First-principles data

[SevenNet-l3i5+D3(BJ) (machine-learned potential)] orthorhombic Cu3PS4 (Pmn21): formation energy = -0.35 eV per atom
[HSE06@PBE] orthorhombic Na2PbO2 (P212121): computed smallest direct gap = 3.349 eV
[PBE+U] cubic Pt2MnO4 (Fd-3m): volume = 13.1 Å³ per atom
[HSE03] orthorhombic SnGeO4 (Cmmm), (001) biaxial strain, ε_∥ = +3%, ε_⊥ = 0: computed band gap = 2.02 eV
[WC] fluorite ZrO2: computed band gap = 3.25 eV; vs experiment: band gap 5.8 eV (cubic fluorite, indirect)
[PBEsol] tetragonal Pb3Zr2O7 (I4/mmm), at a pressure of 6 GPa: electron effective mass = 0.39 electron masses
[PBE+U] trigonal Mn2BiBr (P3m1): magnetic moment = 0.00 μB per atom
[GW (G0W0@PBE)] AlTaO4 (C2/m), -3.6% biaxial strain in the (001) plane: computed smallest direct gap = 6.643 eV
[PBE] rhombohedral LiMnF3 (R-3c) (remark: not the ground state): density = 3.233 g/cm³, mean distance to the nearest neighbour = 1.905 Å, lattice constant a = 5.358 Å, lattice constant c = 14.73 Å, shortest distance from Mn to another atom = 2.144 Å
[PBEsol] SrAlGeH (P3m1): shear modulus (Hill average) = 41.59 GPa, Young's modulus (Hill average) = 98.65 GPa, elastic constant C11 = 143.2 GPa, elastic constant C12 = 38.92 GPa, elastic constant C13 = 23.28 GPa
[r2SCAN] hexagonal InGaTe3 (P63/mmc): density = 5.845 g/cm³, mean distance to the nearest neighbour = 2.835 Å, lattice constant a = 4.552 Å, lattice constant c = 17.96 Å, mean distance from the Te site to its first shell of neighbours = 2.917 Å
[r2SCAN] Ba3AsPO8 (R3m), +1.5% uniaxial strain along [0001]: mean transverse strain = -0.405 %
[PET-MAD-S 1.6 (machine-learned potential)] hexagonal KPb2PCl2 (P-6m2), at a pressure of 4 GPa (remark: without LO-TO splitting): highest zone-center phonon = 260 cm⁻¹
[PET-OMAD-S (machine-learned potential)] SnCd4S4Se (I-4m2): volume = 27.0 Å³ per atom
[HSE06@PBE] monoclinic Pb2LaNbO6 (C2/m): computed smallest direct gap = 3.197 eV
[LDA] tetragonal Li2SrGeS4 (I-42m), biaxial ε_∥ = -0.8%, (001) plane: strain normal to the (001) plane = 0.852 %